formula & measured & method & ΔEv (film relative to the substrate) [eV] & ΔEc (film relative to the substrate) [eV] \\
\hline
BaF₂(111)/MgTe(101̄0) interface & - & r2SCAN+rVV10 with HSE06 band edges & -3.91 & 1.82 \\
AlGaN₂(010) [wurtzite (10-10)]/HfGeO₄(001) interface & - & r2SCAN+rVV10 with HSE06 band edges & 2.00 & 0.141 \\
Fm-3m MgO(100) on Fd-3m Ge(111), fit 2 & the interface of Ge with MgO: valence band offset = 3.68 eV (Ge's edge is the higher, MgO film on n-type Ge(001), XPS core-level), conduction band offset = 3.48 eV (MgO's edge is the higher, from measured valence offset and band gaps 7.83 and 0.67 eV, XPS core-level) & r2SCAN+rVV10 with HSE06 band edges & -3.22 & 2.80 \\
KMgF₃(100)/FeP₂(101) interface & - & r2SCAN+rVV10 with HSE06 band edges & -4.28 & 3.90 \\
SnF₄(001)/CdBr₂(0001) [4H polytype] interface & - & r2SCAN+rVV10 with HSE06 band edges & -4.68 & -3.03 \\
Fm-3m BaF2(110) on I4/mmm Ba2ZrO4(110), fit 3 & - & r2SCAN+rVV10 with HSE06 band edges & -3.19 & 1.03 \\
KI(100)/Ca₂ZnN₂(001) interface & - & r2SCAN+rVV10 with HSE06 band edges & -2.98 & 0.137 \\
Fm-3m NaI(100) on Fm-3m PbTe(100), fit 2 & - & r2SCAN+rVV10 with HSE06 band edges & -1.36 & 2.72 \\
Fm-3m BaF2(110) on Pnnm PtO2(010) & - & r2SCAN+rVV10 with HSE06 band edges & -0.276 & 6.45 \\
F-43m AlP(111)A on P63/m Si3N4(0001) & - & r2SCAN+rVV10 with HSE06 band edges & 0.135 & -3.39 \\
CuGaSe₂(101)/CuInSe₂(101) interface & - & r2SCAN+rVV10 with HSE06 band edges & -0.0250 & 0.597 \\
InGaN₂(110) [wurtzite (10-10)]/YCuO₂(101̄0) interface & - & r2SCAN+rVV10 with HSE06 band edges & -0.236 & -2.57 \\
SrHfO₃(001)/LaTaO₄(100) interface & - & r2SCAN+rVV10 with HSE06 band edges & -0.519 & 0.225 \\
SrF₂(110)/Mg₂Sn(110) interface, fit 2 & - & r2SCAN+rVV10 with HSE06 band edges & -7.10 & 1.93 \\
Fm-3m ScN(100) on Fm-3m SrO(100) & - & r2SCAN+rVV10 with HSE06 band edges & 1.64 & -2.21 \\
CdTe(110)/BaS(100) interface, fit 2 & - & r2SCAN+rVV10 with HSE06 band edges & 0.858 & -0.916 \\